Calculations on a neutral gallium vacancy (V_Ga) (site 3 of 3) in tetragonal Y2PdCu3Ga4 in P-4m2, #115 (30-atom cell) with r²SCAN yield a mean outward relaxation of the nearest neighbours around the defect of -0.314 Å and a largest displacement magnitude among host-lattice atoms of 0.607 Å.

Calculations on HfZrNi3 in Cmc21 with N12 yield a volume per atom of 14.8 Å³ per atom.

With r²SCAN+D3(BJ), we obtain for the (100) tetragonal K2CdGeSe4 surface in I-42m, #121 (11.9 Å film) a calculated E_gap of 2.33 eV.

Calculations on Cd4LaZn in Pmma with GGA-PBEsol yield a calculated E_gap of 0.00 eV.

Calculations on germanium substituting for boron (Ge_B) in tetragonal Mg3BN3 (magnesium boron nitride) in P4/mmm, #123 (1 in 8) with r²SCAN yield a lattice constant a of 3.096 Å, a unit cell dimension c of 7.886 Å, a mean dopant-site bond length (CN = 2) of 1.794 Å and a per-atom volume change ΔV/V0 of 1.297 %.

With r²SCAN, we obtain for zinc substituting for gold (Zn_Au) (6-fold site) in hexagonal LaAu5 in P6/mmm, #191 (3.33% Zn) a lattice constant a of 5.599 Å, a unit cell dimension c of 4.642 Å, a mean dopant-site bond length (CN = 6) of 2.703 Å and a per-atom volume change ΔV/V0 of -0.403 %.

Calculations on chlorine substituting for sulfur (Cl_S) (site 1 of 4) in triclinic RbSbS2 in P-1, #2 (1 in 16) with r²SCAN50 yield a calculated maximum bandgap in the neighbourhood of the Fermi energy of 3.847 eV, a calculated occupied-unoccupied gap of 3.847 eV, a total magnetization of the cell of 1 μB and a largest on-site spin moment of 0.289 μB.

Calculations on monoclinic Y2FeC2 in C2/m, #12 with v2-sregTM yield a net magnetization of 0.18 μB/atom.

Calculations on nickel substituting for lithium (Ni_Li) in monoclinic LiSO3F (lithium fluorosulfonate) in C2/m, #12 (1 in 8) with HSE yield a calculated maximum bandgap in the neighbourhood of the Fermi energy of 3.421 eV, a calculated occupied-unoccupied gap of 3.421 eV, a total magnetization of the cell of 1 μB and a largest on-site spin moment of 0.960 μB.

With r²SCAN, we obtain for a neutral phosphorus vacancy (V_P) in triclinic Ba2HgPSb in P-1, #2 (30-atom cell, from the pure elements) an E_f of 1.77 eV.

With HSE, we obtain for the (110) orthorhombic SrCuMnSe3 surface in Cmcm, #63 (3.7 Å film) an ionization potential (IP) of 5.22 eV.

Calculations on the (11-20) surface of SrSnTeO6 in P312 (5.3 Å film) with HSE yield a calculated minimum direct energy gap of 3.725 eV.